First-principles data

alpha-diarsenic tritelluride, Mo substituting for As (Mo_As) (6-fold site), 12.5% Mo by LC-ωPBE → calculated max. energy gap near E_F 4.580 eV, calculated occupied-unoccupied gap 4.580 eV, net spin magnetisation per cell 3 μ_B, max. atomic spin moment m_s 2.490 μ_B; vs measured: undoped As2Te3 (monoclinic, C2/m): band gap 1.0 eV (0 K)
trigonal NbMo3SSe7 (space group P3m1), Sb substituting for S (Sb_S), 1 in 4 by r2SCAN+rVV10+SOC (remark: doubtful: it includes the strain energy of another functional's geometry) → substitution energy 2.2 eV
monoclinic HfZrSSe3 (space group Cm), atomically thin sheet, 1 layer by HISS → calculated bandgap energy 1.7 eV
B20 PtAl (space group P2_13), Sn substituting for Pt (Sn_Pt), 1 in 16 by SevenNet-0 (machine-learned potential) → substitution energy 2.9 eV
orthorhombic La2Ir3ZnGe4 (space group C222), neutral Ir vacancy defect (Vac_Ir) (5-fold site), 30-atom cell by mBEEF → DOS near E_F (about ±0.4 eV) 0.517 states/eV per atom
trigonal SrAu2AgZn2 (space group P-3m1), (10-10) slab, 7.7 Å film by r2SCAN → average nearest-neighbor distance ⟨d_NN⟩ 2.673 Å, slab thickness between the outermost nuclei 6.273 Å, shortest interatomic distance 2.532 Å
tetragonal CaTiIr2Ge (space group I-4m2), (100) slab, 8.1 Å film by r2SCAN+D3(BJ)+SOC → electron work function 3.7 eV
monoclinic Y3Cu4Si2 (space group C2/m), (001) slab, 7.7 Å film by HSE06 → electron work function 3.5 eV